DFT results

## Ti$_{2}$S$_{3}$ [R$\bar{3}$], Sb substituting for S (SbS), 1 of 18 replaced
r2SCAN results
DOS within ~0.4 eV of E$_{F}$: 0.601 states/eV per atom

## Pd$_{6}$Ba$_{2}$SiP [R$\bar{3}$m], neutral antisite Si on the Pd sublattice (SiPd), 30-atom host supercell
LDA results
DOS within ~0.4 eV of E$_{F}$: 0.372 states/eV per atom

## Al$_{2}$Co$_{2}$Ti [I4/mmm], Hf substituting for Ti (HfTi), 1 of 5 replaced
PBEsol results
remark: doubtful: the average over energy may be far from the value at the Fermi level itself, and can even change the other way
DOS within ~0.4 eV of E$_{F}$: 0.940 states/eV per atom
spin polarization ratio near the Fermi energy: -30.61 %

## Ga$_{2}$Ba$_{5}$Sb [Fmmm]
HSE06 results
DOS within ~0.4 eV of E$_{F}$: 0.736 states/eV per atom

## In6As5Sb [P-1], Se substituting for As (site 2 of 3), 1 in 10
r2SCAN results
DOS within ~0.4 eV of E$_{F}$: 0.406 states/eV per atom

## Sn$_{3}$Si$_{4}$C$_{3}$ [P1], neutral Si vacancy defect (VSi) (site 3 of 4), 30-atom host supercell
HSE06 results
remark: doubtful: a label or description may not fit the structure that was computed
DOS within ~0.4 eV of E$_{F}$: 0.173 states/eV per atom

## Hf3AlN [Cmcm], Bi substituting for Hf (15-fold site), 1 in 18
r2SCAN results
DOS within ~0.4 eV of E$_{F}$: 0.469 states/eV per atom

## Ga$_{3}$Cu$_{2}$Zr$_{2}$ [P2$_{1}$/m], neutral Ga self-interstitial (Ga$_{\mathrm{i}}$), 28-atom host supercell
PBEsol results
remark: doubtful: the average over energy may be far from the value at the Fermi level itself, and can even change the other way
DOS within ~0.4 eV of E$_{F}$: 0.306 states/eV per atom

## Al$_{4}$Cu$_{2}$W$_{3}$ [C2/m]
LDA results
DOS within ~0.4 eV of E$_{F}$: 0.615 states/eV per atom

## rocksalt ThC [Fm$\bar{3}$m], O substituting for C (OC), 1 of 16 replaced
PBEsol results
DOS within ~0.4 eV of E$_{F}$: 0.521 states/eV per atom

## Al$_{3}$Ti$_{5}$ [Fmmm]
rMS-RPBEl results
DOS within ~0.4 eV of E$_{F}$: 1.068 states/eV per atom

## Te3As4 [R-3m], neutral Te vacancy (6-fold site), 49-atom cell
optB86b-vdW results
DOS within ~0.4 eV of E$_{F}$: 0.364 states/eV per atom

## In$_{2}$Pt$_{3}$ [P6$_{3}$/mmc], Be substituting for Pt (BePt), 1 of 24 replaced
PBEsol results
DOS within ~0.4 eV of E$_{F}$: 0.245 states/eV per atom

## Ba4Ge2O [P21/m]
PBEsol results
DOS within ~0.4 eV of E$_{F}$: 0.388 states/eV per atom

## TiAl3-type Pd$_{3}$Ta
r2SCAN results
DOS within ~0.4 eV of E$_{F}$: 0.370 states/eV per atom

## TiW$_{2}$SiC$_{4}$ [P3m1], Ge substituting for C (GeC) (next to 4 W), 1 of 16 replaced
HSE06 results
remark: doubtful: the average over energy may be far from the value at the Fermi level itself, and can even change the other way
DOS within ~0.4 eV of E$_{F}$: 0.348 states/eV per atom

## BiPt$_{2}$Te$_{3}$ [P$\bar{3}$m1], neutral Te vacancy defect (VTe), 36-atom host supercell
PBEsol results
DOS within ~0.4 eV of E$_{F}$: 0.424 states/eV per atom

## W$_{4}$TaSi$_{10}$ [I4/mmm], Ge substituting for Si (GeSi) (site 5 of 5), 5% Ge doping
HSE06 results
DOS within ~0.4 eV of E$_{F}$: 0.132 states/eV per atom

## Au$_{3}$PdLa$_{2}$Ge$_{4}$ [P$\bar{4}$m2], In substituting for Ge (InGe) (site 2 of 3), 1 of 16 replaced
HSE06 results
DOS within ~0.4 eV of E$_{F}$: 0.354 states/eV per atom

## LaFeSi2 [P21/m]
HISS results
DOS within ~0.4 eV of E$_{F}$: 0.337 states/eV per atom

## MgCu2-type Pt$_{2}$Ce, Ni substituting for Pt (NiPt), 1 of 16 replaced
PBEsol results
DOS within ~0.4 eV of E$_{F}$: 2.647 states/eV per atom
spin polarization ratio near the Fermi energy: 38.13 %
total spin moment per cell: 4.136 μB
highest spin magnetic moment among all atomic sites: 0.525 μB

## Ni$_{2}$Rh$_{3}$Hf$_{3}$B [P$\bar{6}$2m], neutral antisite Rh on the Ni sublattice (RhNi), 27-atom host supercell
r2SCAN results
DOS within ~0.4 eV of E$_{F}$: 0.444 states/eV per atom

## Sc2Rh4Cu2B [I4/mmm], neutral Sc-on-Rh antisite, 36-atom cell
HSE06 results
DOS within ~0.4 eV of E$_{F}$: 0.205 states/eV per atom

## AlMgCa [C2/m], neutral antisite Mg on the Al sublattice (MgAl), 36-atom host supercell
vdW-DF-C09 results
DOS within ~0.4 eV of E$_{F}$: 0.573 states/eV per atom

## Zr$_{5}$Sb$_{3}$P [P6$_{3}$/mcm], neutral antisite Sb on the Zr sublattice (SbZr) (17-fold site), 36-atom host supercell
r2SCAN results
DOS within ~0.4 eV of E$_{F}$: 0.527 states/eV per atom

## AuCuInSn3 [P3m1]
r2SCAN+SOC results
DOS within ~0.4 eV of E$_{F}$: 0.365 states/eV per atom

## Cr$_{2}$Mo [P6$_{3}$/mmc]
TM results
DOS within ~0.4 eV of E$_{F}$: 1.302 states/eV per atom

## Ti$_{3}$Sc$_{5}$N$_{8}$ [R$\bar{3}$m]
HSEsol results
DOS within ~0.4 eV of E$_{F}$: 0.205 states/eV per atom

## Zn$_{2}$HgS$_{2}$Te [Imm2]
PBEsol results
DOS within ~0.4 eV of E$_{F}$: 0.047 states/eV per atom

## MoTa$_{2}$ZrC$_{3}$ [Cm]
HSE06 results
DOS within ~0.4 eV of E$_{F}$: 0.173 states/eV per atom

## Hg$_{3}$Ca$_{5}$ [Fmmm], Ga substituting for Hg (GaHg) (9-fold site), 1 of 12 replaced
HSE06 results
DOS within ~0.4 eV of E$_{F}$: 0.686 states/eV per atom

## Ca3Pd2As4 [C2/m], neutral Ca-on-Pd antisite, 36-atom cell
LDA results
DOS within ~0.4 eV of E$_{F}$: 0.292 states/eV per atom